Within revPBE, the neutral point defect V(O) (site 2 of 2) in Li₂TaNbO₆ (R3) (supercell size: 40 atoms, reference: pure elements) (remark: doubtful: it includes the strain energy of another functional's geometry) is found to have a formation energy of 5.96 eV.
A neutral Cu vacancy in Li4AgCuBi2 (R3m) (32-atom cell, from the pure elements) was studied in MACE-MPA-0 (machine-learned potential), where its formation energy equals -0.25 eV.
The neutral point defect V(Si) in Si₂CN₄ (Aea2) (supercell size: 28 atoms, reference: pure elements) was studied in r2SCAN (remark: doubtful: it includes the strain energy of another functional's geometry), where its formation energy equals 11.97 eV.
The neutral point defect Hᵢ in HfZrCN (R3m) (supercell size: 28 atoms, reference: pure elements) was studied in PBEsol, where its formation energy equals 1.17 eV.
The neutral point defect Alᵢ in ordered Sc₀.₅Al₀.₅N (R3m) (supercell size: 28 atoms, reference: pure elements) was studied in PBE (remark: doubtful: the cell isn't fully relaxed), where its formation energy equals 3.25 eV.
The neutral point defect V(P) (site 2 of 5) in a sheet of Ge₅SiAsP₅ (supercell size: 36 atoms, reference: pure elements) was studied in PBE (remark: doubtful), where its formation energy equals 2.49 eV.
Within RPBE, the neutral point defect V(Ga) in InGaPAs (I2₁2₁2₁) (supercell size: 32 atoms, reference: pure elements) (remark: doubtful: it includes the strain energy of another functional's geometry) is found to have a formation energy of 2.87 eV.
The neutral point defect V(Br) in ordered AgBr₀.₇₅Cl₀.₂₅ (Pm3̄m) (supercell size: 32 atoms, reference: pure elements) was studied in PBE, where its formation energy equals 1.59 eV.
Within LDA, the neutral point defect Oᵢ in ZrMoN₂ (P6̄m2) (supercell size: 32 atoms, reference: pure elements) (remark: doubtful: it includes the strain energy of another functional's geometry) is found to have a formation energy of -1.81 eV.
Within LDA, the neutral point defect Hᵢ in rock-salt CdO (32-atom cell, Cd-rich growth conditions) (remark: doubtful) is found to have a formation energy of 0.03 eV.
The neutral point defect Cuᵢ in ordered Hf₀.₅Zr₀.₅Se₂ (P3̄m1) (supercell size: 24 atoms, reference: pure elements) was studied in PET-OMat-S+D3(BJ) (machine-learned potential), where its formation energy equals 0.30 eV.
The neutral point defect Sn(Si) (site 4 of 8) in Sn₃GeSi₈ (Cm) (supercell size: 36 atoms, reference: pure elements) was studied in PBE (remark: doubtful: it includes the strain energy of another functional's geometry), where its formation energy equals 0.20 eV.
Within PET-OMat-S+D3(BJ) (machine-learned potential), the neutral point defect V(N) in AlN (36-atom cell, N-rich growth conditions) is found to have a formation energy of 4.78 eV.
Within PBE, the neutral point defect Al(Ni) (14-fold site) in IrCo₂Ni₃Al₆ (I4/mmm) (supercell size: 24 atoms, reference: pure elements) is found to have a formation energy of 1.38 eV.
Within PBEsol+D3(BJ), the neutral point defect V(O) (site 1 of 3) in ordered Ba₀.₂Sr₀.₈O (Immm) (supercell size: 30 atoms, reference: pure elements) (remark: doubtful: it includes the strain energy of another functional's geometry) is found to have a formation energy of 7.06 eV.
Within PBE+D3, a neutral Zn vacancy in chalcopyrite ZnGeP2 (I-42d) (32-atom cell, from the pure elements) is found to have a formation energy of 3.14 eV.
Within PBE, a neutral Hf-on-Zr antisite in HfZrC2 (R-3m) (28-atom cell, from the pure elements) is found to have a formation energy of -0.12 eV.
Within PBEsol, the neutral point defect V(Sb) in LiSbSe₂ (R3̄m) (supercell size: 28 atoms, reference: pure elements) is found to have a formation energy of 1.85 eV.
Within PBE+D4, the neutral point defect V(P) in Al₂NP (R3m) (supercell size: 28 atoms, reference: pure elements) (remark: doubtful: it includes the strain energy of another functional's geometry) is found to have a formation energy of 1.06 eV.
The neutral point defect V(S) in cubic perovskite BaHfS₃ (supercell size: 40 atoms, reference: pure elements) was studied in rev-vdW-DF2 (remark: doubtful: it includes the strain energy of another functional's geometry), where its formation energy equals 3.01 eV.
Within MACE-MPA-0 (machine-learned potential), the neutral point defect V(Zn) (site 4 of 7) in CdZn₁₁ (Pmm2) (24-atom cell, Zn-rich growth conditions) (remark: doubtful: it relaxed to a cell whose proportions differ from the given one's by over 8%) is found to have a formation energy of 0.32 eV.
The neutral point defect Al(Ga) (site 1 of 2) in InGaAlN₃ (P3m1) (supercell size: 36 atoms, reference: pure elements) was studied in PBEsol, where its formation energy equals -1.69 eV.
Within BLYP, the neutral point defect Oᵢ in BaSrHf₂O₆ (Cmmm) (supercell size: 30 atoms, reference: pure elements) (remark: doubtful: it includes the strain energy of another functional's geometry) is found to have a formation energy of 2.69 eV.
Within rev-vdW-DF2, the neutral point defect Sn(S) (next to 1 Mo and 2 Sn) in MoReSn₂S₈ (Pmm2) (supercell size: 24 atoms, reference: pure elements) is found to have a formation energy of -0.06 eV.